Calculated properties

SevenNet-0 (machine-learned potential) run on orthorhombic Ag2GaBSe4 in #39 finished: ΔHf = -0.24 eV atom⁻¹
r2SCAN+SOC run on AgInAl5 in P4/mmm (remark: doubtful: it includes the strain energy of another functional's geometry) finished: ΔHf = 0.13 eV atom⁻¹
HSE06 run on cubic scandium disilicide (ScSi2) in #225 (remark: doubtful: it includes the strain energy of another functional's geometry) finished: ΔHf = 0.17 eV atom⁻¹
r²SCAN run on monoclinic Pd4PtSe in #12 finished: ΔHf = -0.05 eV atom⁻¹
LDA run on MoAg in Pm-3m finished: ΔHf = 0.93 eV atom⁻¹
PBEsol run on tetragonal Ba4SnBr10 in #87 finished: ΔHf = -2.09 eV atom⁻¹
r2SCAN+D3(BJ) run on C2H8Cl2N4Se2Zn in P-1 finished: ΔHf = -0.42 eV atom⁻¹
PBEsol run on Cs2Au2HfSe4 in C222 finished: ΔHf = -0.93 eV atom⁻¹
RPA@r2SCAN run on monoclinic HfNb4 in #12 finished: ΔHf = 0.04 eV atom⁻¹
MACE-MPA-0+D3(BJ) (machine-learned potential) run on rhombohedral InScZnO4 in #160 finished: ΔHf = -2.38 eV atom⁻¹
HSE06 run on tetragonal Pd2C in #140 (remark: doubtful) finished: ΔHf = 0.87 eV atom⁻¹
PBEsol run on rhombohedral Hf2FeN in #166 finished: ΔHf = -0.93 eV atom⁻¹